With r2SCAN+rVV10, we obtain for Sn_3 on the Ru(0001) surface with θ_H = 1 ML in fcc hollows (remark: this method missed its lab check; reactions weren't searched for, so a lower one may exist) a ΔE (surface-bond-breaking vs lowest-energy intact configuration) of 0.16 eV.
With r2SCAN+rVV10, we obtain for Co_3 on bare Si(100)-p(2×2) with tilted (buckled) dimers (remark: this method missed its lab check; reactions weren't searched for, so a lower one may exist) a ΔE (surface-bond-breaking vs lowest-energy intact configuration) of -1.57 eV.
With r2SCAN+rVV10, we obtain for a 4-atom tungsten nucleus on the clean monoclinic WO3(001) surface (remark: this method missed its lab check; reactions weren't searched for, so a lower one may exist) a ΔE (surface-bond-breaking vs lowest-energy intact configuration) of -0.63 eV.
With r2SCAN+rVV10, we obtain for the Re_n cluster (n = 3) adsorbed on a 1T-phase PtSe2 monolayer (remark: this method missed its lab check; reactions weren't searched for, so a lower one may exist) a ΔE (surface-bond-breaking vs lowest-energy intact configuration) of -5.17 eV.
Calculations on W_2/SiO2(101) (α-cristobalite, 4.9 Si-H nm⁻²) with r2SCAN+rVV10 (remark: this method missed its lab check; reactions weren't searched for, so a lower one may exist) yield a ΔE (surface-bond-breaking vs lowest-energy intact configuration) of -2.69 eV.
Calculations on a supported Ta_2 cluster on a single layer of MoSe2 with r2SCAN+rVV10 (remark: this method missed its lab check; reactions weren't searched for, so a lower one may exist) yield a ΔE (surface-bond-breaking vs lowest-energy intact configuration) of -4.77 eV.
Calculations on a 3-atom Ni cluster on hydroxylated monoclinic HfO2(-111), with 2.3 terminal OH and 2.3 bridging OH per nm² with r2SCAN+rVV10 (remark: this method missed its lab check; reactions weren't searched for, so a lower one may exist) yield a ΔE (surface-bond-breaking vs lowest-energy intact configuration) of -0.73 eV.
Calculations on a 5-atom magnesium cluster on the bare (110) surface of rutile TiO2 with r2SCAN+rVV10 (remark: depends on the slab's thickness; this method missed its lab check; reactions weren't searched for, so a lower one may exist) yield a ΔE (surface-bond-breaking vs lowest-energy intact configuration) of 0.05 eV.